{"compound": "Al2GeSe4", "space_group": "C2", "method": "r2SCAN, static, by perturbation theory", "largest zero-frequency second-harmonic coefficient d for co-polarized fields [pm/V]": 54.00, "powder-averaged static SHG coefficient [pm/V]": 33.03}